1. Ru2Ba5CsH12OF (P4/m): DFT-r2SCAN formation energy per atom -1.00 eV per atom
2. CaY3CO3 (Pm-3m): DFT-r2SCAN formation energy per atom -2.60 eV per atom
3. GaInCs6Sb4 (P2_1/m): DFT-r2SCAN formation energy per atom -0.58 eV per atom
4. ordered LuI0.5Br2.5 (R3m): DFT-r2SCAN formation energy per atom -1.99 eV per atom
5. MoBeO4 (P-43m): DFT-r2SCAN formation energy per atom -2.24 eV per atom
6. beta-TaON (P2_1/c): DFT-r2SCAN formation energy per atom -2.18 eV per atom
7. InS (I4/mcm): DFT-r2SCAN formation energy per atom -0.57 eV per atom; vs measured: InS (Pnnm): formation enthalpy = -32 kcal/mol (298 K)
8. Ta3Ti3SrBa2Na3O18 (P3m1): r²SCAN+rVV10 formation energy per atom -3.19 eV per atom
9. TiSi39C40 (Cm): DFT-HSE06 formation energy per atom -0.26 eV per atom
10. V2SrO6 (C2/m): DFT-r2SCAN formation energy per atom -2.80 eV per atom
11. VCrCa2O6 (P2_1/c): r²SCAN+U formation energy per atom -2.86 eV per atom
12. NiCoV2 (P4/mmm): DFT-PBEsol formation energy per atom -0.19 eV per atom
13. Ga2Y6O (P2_1/c): DFT-r2SCAN formation energy per atom -1.03 eV per atom
14. Hg3Te2I2 (C2): r²SCAN+rVV10 formation energy per atom -0.25 eV per atom
15. Mo8BS16Br3 (P-3): r²SCAN+rVV10 formation energy per atom -0.93 eV per atom
16. Nb2CaO6 (C2/m): DFT-r2SCAN formation energy per atom -3.11 eV per atom; vs measured: Nb2CaO6 (Pbcn): formation enthalpy = -2675.2 kJ/mol, or -3.0807 eV/atom (298 K)